We ran PBE0-D3(BJ)/SMD//B3LYP-D4 with no outer waters on aqueous complex formation ([Zn(H₂O)₆]^2+ + CH₃O₃S^- = [Zn(CH₃O₃S)(H₂O)₅]^+ + H₂O) (ligand, in any protonation state: methanesulfonate) (remark: the same calculation in ωB97M-V/SMD missed its lab check; the method's mean absolute error on like measurements is 8.8 log units) and found that its log10 of the binding constant at 25 °C is 1.8.
When Cu(H₂O)₄+ + C₂F₃O₂- = Cu(C₂F₃O₂)(H₂O)₃ + H₂O (aqueous) (ligand, in any protonation state: trifluoroacetate) is calculated with PBE0-D3(BJ)/SMD//B3LYP-D4 with no outer waters (remark: the same calculation in ωB97M-V/SMD missed its lab check; the method's mean absolute error on like measurements is 8.8 log units), the log10 of the binding constant at 25 °C is 1.3.
When the reaction of [Al(H₂O)₆]³⁺ with C₃H₆NO₂⁻ in water to give [Al(C₃H₇NO₂)(OH)(H₂O)₄]²⁺ and H₂O (ligand, in any protonation state: L-alaninate) is calculated with DLPNO-CCSD(T)/CBS//B3LYP-D4 plus ωB97M-V/SMD solvation with no outer waters (remark: the same calculation in ωB97M-V/SMD missed its lab check; the method's mean absolute error on like measurements is 9.5 log units), the log10 of the binding constant at 25 °C is 19.5.
We ran ωB97M-V/C-PCM//B3LYP-D4 with no outer waters on [YF₂(H₂O)₆]⁺(aq) + F⁻(aq) ⇌ [YF₃(H₂O)₄](aq) + 2 H₂O (remark: the same calculation in ωB97M-V/SMD missed its lab check) and found that its log10 of the binding constant at 25 °C is 15.5.
We ran ωB97M-V/C-PCM//B3LYP-D4 with no outer waters on the aqueous equilibrium [Cd(H2O)7]²⁺ + C2H4NO2⁻ ⇌ [Cd(C2H4NO2)(H2O)4]⁺ + 3 H2O (ligand, in any protonation state: glycinate) (remark: the same calculation in ωB97M-V/SMD missed its lab check) and found that its log10 of the binding constant at 25 °C is 16.9.
We ran ωB97M-V/C-PCM//B3LYP-D4 with no outer waters on the reaction [Ru(NH₃)(H₂O)₅]³⁺ + NH₃ ⇌ [Ru(NH₃)₂(H₂O)₄]³⁺ + H₂O in aqueous solution (remark: the same calculation in ωB97M-V/SMD missed its lab check) and found that its log10 of the binding constant at 25 °C is 13.1.
We ran ωB97M-V/SMD//B3LYP-D4 with 12 explicit outer waters on the aqueous equilibrium [Sn(H2O)5]²⁺ + H3SiO4⁻ ⇌ [Sn(H3SiO4)(H2O)3]⁺ + 2 H2O (ligand, in any protonation state: silicate) (remark: this method missed its lab check; the method's mean absolute error on like measurements is 1.8 log units) and found that its log10 of the binding constant at 25 °C is 6.3 and its standard Gibbs energy of reaction at 25 °C is -36.1 kJ/mol.
When the reaction of [Fe(H₂O)₆]³⁺ with C₇H₅N₂⁻ in water to give [Fe(C₇H₆N₂)(OH)(H₂O)₄]²⁺ and H₂O (ligand, in any protonation state: benzimidazole) is calculated with PBE0-D3(BJ)/SMD//B3LYP-D4 with no outer waters (remark: the same calculation in ωB97M-V/SMD missed its lab check; the method's mean absolute error on like measurements is 8.8 log units), the log10 of the binding constant at 25 °C is 27.7.
We ran ωB97M-V/C-PCM//B3LYP-D4 with no outer waters on [CoCl₂(H₂O)₄]+ + Cl- = [CoCl₃(H₂O)₃] + H₂O (aqueous) (remark: the same calculation in ωB97M-V/SMD missed its lab check; a closed shell was kept, though an open one is lower) and found that its log10 of the binding constant at 25 °C is 8.4.
We ran PBE0-D3(BJ)/SMD//B3LYP-D4 with 12 explicit outer waters on the aqueous equilibrium [Cd(HO2)2(H2O)5] + HO2⁻ ⇌ [Cd(HO2)3(H2O)2]⁻ + 3 H2O (ligand, in any protonation state: peroxide) (remark: the same calculation in ωB97M-V/SMD missed its lab check; the method's mean absolute error on like measurements is 2.2 log units) and found that its log10 of the binding constant at 25 °C is 0.1.
We ran r²SCAN-D4/SMD//B3LYP-D4 with 12 explicit outer waters on the anation of aqueous [AuCl₃(H₂O)] by Cl⁻ to give [AuCl₄]⁻ and H₂O (remark: the same calculation in ωB97M-V/SMD missed its lab check; the method's mean absolute error on like measurements is 1.9 log units) and found that its log10 of the binding constant at 25 °C is 3.9.
When the aqueous equilibrium [Ru(NH2OH)(H2O)5]²⁺ + NH2OH ⇌ [Ru(NH2OH)2(H2O)4]²⁺ + H2O (ligand, in any protonation state: hydroxylamine) is calculated with ωB97M-V/SMD//B3LYP-D4 with 12 explicit outer waters plus a DLPNO-CCSD(T) correction found without them (remark: the same calculation in ωB97M-V/SMD missed its lab check; the method's mean absolute error on like measurements is 2.3 log units), the log10 of the binding constant at 25 °C is 8.0.
We ran ωB97M-V/SMD//B3LYP-D4 with no outer waters on aqueous complex formation ([Cu(H₂O)₆]^2+ + NO₂^- = [Cu(NO₂)(H₂O)₅]^+ + H₂O) (ligand, in any protonation state: nitrite) (remark: this method missed its lab check; the method's mean absolute error on like measurements is 8.1 log units) and found that its log10 of the binding constant at 25 °C is 5.6 and its standard Gibbs energy of reaction at 25 °C is -32.2 kJ/mol.
When the ligand-exchange equilibrium [Sn(H₂O)₅]²⁺ + C₂H₃N₃ ⇌ [Sn(C₂H₃N₃)(H₂O)₃]²⁺ + 2 H₂O in water (ligand, in any protonation state: 1,2,4-triazole) is calculated with ωB97M-V/SMD//B3LYP-D4 with no outer waters (remark: this method missed its lab check; the method's mean absolute error on like measurements is 8.1 log units), the log10 of the binding constant at 25 °C is 1.2 and the standard Gibbs energy of reaction at 25 °C is -6.6 kJ/mol.
We ran PBE0-D3(BJ)/SMD//B3LYP-D4 with 12 explicit outer waters on aqueous complex formation ([Zn(H₂O)₆]^2+ + C₇H₅O₂^- = [Zn(C₇H₅O₂)(H₂O)₅]^+ + H₂O) (ligand, in any protonation state: benzoate) (remark: the same calculation in ωB97M-V/SMD missed its lab check; the method's mean absolute error on like measurements is 2.2 log units) and found that its log10 of the binding constant at 25 °C is 4.5.
When [In(H₂O)₆]^3+ + C₂O₄^2- = [In(C₂O₄)(H₂O)₄]^+ + 2 H₂O (aqueous) (ligand, in any protonation state: oxalate) is calculated with ωB97M-V/C-PCM//B3LYP-D4 with no outer waters (remark: the same calculation in ωB97M-V/SMD missed its lab check), the log10 of the binding constant at 25 °C is 32.4.